DFT results

bare (0001) face of ruthenium, reaction HfCp(OMe)3 → C8H13HfO3* + H* (by C-H scission; HfCp(OMe)3 = (cyclopentadienyl)trimethoxohafnium) at a full inhibitor layer of bis(dimethylamino)dimethylsilane (bound by SiMe2(NMe2)2 → SiC6H17N2* + ½ H2; 1.9 per nm²), less one molecule per cell,, 1.57 nm² periodic slab model | r2SCAN+rVV10 | partial charge of the reacting Ru atom at the transition state from Bader analysis 0.06 e | partial charge of the reacting C atom at the transition state from Bader analysis -0.45 e | partial charge of the reacting H atom at the transition state from Bader analysis -0.03 e